r2SCAN meta-GGA gives tetragonal Ni2RhPt (P4/mmm, No. 123) a bulk modulus B_0 of 231 GPa. r2SCAN+rVV10 predicts that Cs3NaCd4Te6 (F222) has a bulk modulus B_0 of 17 GPa. r2SCAN+D4 predicts that monoclinic AsPSe3 (P2_1/c, No. 14) has a bulk modulus B_0 of 18 GPa. r2SCAN meta-GGA predicts that cubic Sc4BiSb3 (Pm-3m, No. 221) has a bulk modulus B_0 of 69 GPa. r2SCAN+rVV10 predicts that monoclinic K2Rh3Te6 (C2/m, No. 12) has a bulk modulus B_0 of 37 GPa. r2SCAN meta-GGA predicts that Co3Zn2 (P41212) has a bulk modulus B_0 of 160 GPa. r2SCAN meta-GGA predicts that monoclinic Fe4AsP3 (Pm, No. 6) has a bulk modulus B_0 of 141 GPa. r2SCAN+rVV10 predicts that rhombohedral RbAg6Cl12 (R-3, No. 148) has a bulk modulus B_0 of 23 GPa. r2SCAN meta-GGA predicts that orthorhombic Re9Al8Si10 (Pmm2, No. 25) has a bulk modulus B_0 of 227 GPa. r2SCAN meta-GGA predicts that K2Ca4Si8O21 (P-1) has a bulk modulus B_0 of 72 GPa. r2SCAN meta-GGA predicts that monoclinic La2MnNbO6 (P2_1/c, No. 14) has a bulk modulus B_0 of 157 GPa. r2SCAN meta-GGA gives Ca3Ta4O12F2 (R-3m) a bulk modulus B_0 of 144 GPa. r2SCAN meta-GGA predicts that rhombohedral Sr4Te3 (R-3m, No. 166) has a bulk modulus B_0 of 27 GPa. r2SCAN meta-GGA gives monoclinic Y4Mg3Si2 (P2/m, No. 10) a bulk modulus B_0 of 53 GPa. r2SCAN+rVV10 predicts that tetragonal Ca2TiO4 (I4/mmm, No. 139) has a bulk modulus B_0 of 159 GPa. r2SCAN+rVV10 predicts that monoclinic bismuth tetroxide (C2/c, No. 15) has a bulk modulus B_0 of 93 GPa.